First-principles data

crystal  case  theory  remark  areal density of contacts between oxygen in the film and niobium in the electrode [per nm²]  smallest interatomic separation between film-side O and electrode-side Nb [angstrom]  interatomic distance averaged over O(film)···Nb(electrode) contacts [angstrom]  areal density of contacts between zirconium in the film and niobium in the electrode [per nm²]  smallest interatomic separation between film-side Zr and electrode-side Nb [angstrom]  interatomic distance averaged over Zr(film)···Nb(electrode) contacts [angstrom]
short-circuited W(110)/Hf0.5Zr0.5O2(001)/W(110) capacitor with a polar Pca2_1 film  8 cation planes thick, ordered alloy, bcc W strained to fit the film, abrupt single-domain model, polarization counted from cubic fluorite, with Nb in place of the metal of the electrode's first plane at its top interface, polarized away from the top interface, at the interface that the polarization points away from  r²SCAN+rVV10  not checked against measurements  22.7  2.11  2.23  15.1  2.96  3.60